Simulation summary

formula  space group  system  method  result
NbAs  I4_1md, tetragonal  ε_biax = +2% in the (110) plane, all other strains zero  r2SCAN+rVV10  energy relative to the unstrained cell 17.78 meV/atom; mean in-plane stress, positive in tension 7.746 GPa
TiTa2W  P4/mmm, tetragonal  -  GGA-PBEsol  elastic constant C13 149.3 GPa; elastic constant C33 252.2 GPa; elastic constant C44 41.20 GPa; Poisson's ratio (Hill average) 0.384; longitudinal speed of sound in a polycrystal 4.209 km/s; transverse speed of sound in a polycrystal 1.829 km/s